Yb2AgAuIn4 (space group Amm2), -1.5% uniaxial strain along [010] by MACE-MPA-0 (machine-learned potential) => energy relative to the unstrained cell 0.761 meV/atom, uniaxial stress, positive in tension -0.641 GPa
CaSbO3 (space group R-3) by LAK => median energy of the optical transitions 6.867 eV
Nb₃B₂ (space group P4/mbm), biaxially strained by -1.2% in the (001) plane by PBEsol => volume 12.2 Å³/atom
AlCuTe₂ (space group Fdd2) by PBE0 => calculated band gap 2.89 eV [measured: AlCuTe2 (I-42d): band gap = 2.06 eV]
TiPt (space group P4/nmm) by optB86b-vdW => calculated band gap 0.00 eV
GaIn₄Sb₅ (space group I4̄) by PBEsol => volume 33.4 Å³/atom
β-FeSi₂, biaxially strained by -2% in the (010) plane by mTASK => calculated band gap 1.35 eV [measured: unstrained FeSi2 (orthorhombic β, Cmce): band gap = 0.85 eV (298 K, direct)]
CoIrNi₆ (space group P4/mmm) by PBEsol => volume 10.9 Å³/atom
HfCdCu₂Se₄ (space group I4̄2m), under uniaxial strain of -1% in the [001] direction by r2SCAN => volume 24.3 Å³/atom
ZnNiY₂O₆ (space group R3̄), keeping the Y₂PdZnO₆ lattice by DD-RSH-CAM => calculated smallest direct gap 3.358 eV
GaZr₆P₂ (space group P6̄2m) by PBEsol (remark: doubtful: the average over energy may be far from the value at the Fermi level itself, and can even change the other way) => density of states within about 0.2 eV of the Fermi level 0.402 states/eV per atom
La3YAu4Si4 (space group C2/m) by HSE06 => formation energy -0.91 eV/atom